DFT results

compound; symmetry; case; method; result
AsAu2Ca2Sb; P3m1, trigonal; -; r²SCAN; density of states within about 0.4 eV of the Fermi level 0.133 states/eV per atom
Al2PdPtZr2; Amm2, orthorhombic; -; r2SCAN+SOC; density of states within about 0.4 eV of the Fermi level 0.586 states/eV per atom
Y2SiS; I41/amd; Cl substituting for S, 6.25% Cl; GGA-PBEsol; density of states within about 0.4 eV of the Fermi level 0.255 states/eV per atom
Pt2Pd4GeSi2; P1; Cu substituting for Pt (3-fold site), 1 in 6; r²SCAN; density of states within about 0.4 eV of the Fermi level 0.176 states/eV per atom
Ga2InRuSc4; R-3m, rhombohedral; Zr-on-Sc substitution (14-fold site), substituted fraction x = 1/16; GGA-PBEsol; density of states within about 0.4 eV of the Fermi level 0.488 states/eV per atom
CoNi4Si10; C2/m; Sb substituting for Si (site 1 of 5), 1 in 30; r2SCAN+SOC; density of states within about 0.4 eV of the Fermi level 0.227 states/eV per atom
FeIr4; C2/m; -; optPBE-vdW; "density of states within about 0.4 eV of the Fermi level 1.000 states/eV per atom; largest spin moment on one atom 2.481 μB"
Ag6CaGa4; P-6m2, hexagonal; Zn-on-Ga substitution (10-fold site), doped with 12.5% zinc; r²SCAN; density of states within about 0.4 eV of the Fermi level 0.330 states/eV per atom
Ag2CrPd; P4/mmm, tetragonal; -; HSE06; "density of states within about 0.4 eV of the Fermi level 0.273 states/eV per atom; spin polarisation near the Fermi level 37.66 %; shear modulus (Hill average) 40.38 GPa; Young's modulus (Hill average) 107.2 GPa; elastic constant C11 132.3 GPa; elastic constant C12 93.57 GPa"
S3Se5TaW3; Pm, monoclinic; neutral Se antisite on the S site (site 1 of 3), 24-site supercell; r2SCAN+D3(BJ); density of states within about 0.4 eV of the Fermi level 0.270 states/eV per atom
Ir3Co; P-6m2; Ru substituting for Co, 1 in 9; LDA; "density of states within about 0.4 eV of the Fermi level 1.247 states/eV per atom; spin polarisation near the Fermi level -0.48 %; net spin moment of the cell 12.86 μB; largest spin moment on one atom 1.536 μB"
Al2Pt5Zn; Cmmm, orthorhombic; neutral Al antisite on the Zn site, 32-site supercell; r2SCAN+rVV10; density of states within about 0.4 eV of the Fermi level 0.185 states/eV per atom
MgAg3; C2/m; -; r²SCAN; density of states within about 0.4 eV of the Fermi level 0.252 states/eV per atom
WTiSiGe3; C2; -; LDA; density of states within about 0.4 eV of the Fermi level 0.406 states/eV per atom
Au5Ca4In; P4/mmm, tetragonal; neutral In monovacancy, 40-site supercell; HSE06; density of states within about 0.4 eV of the Fermi level 0.462 states/eV per atom
AlCo2Fe; Fm-3m, cubic; Ag-on-Co substitution, doped with 6.25% silver; HSE06; "density of states within about 0.4 eV of the Fermi level 0.312 states/eV per atom; spin polarisation near the Fermi level -11.54 %; net spin moment of the cell 42.27 μB; largest spin moment on one atom 3.233 μB"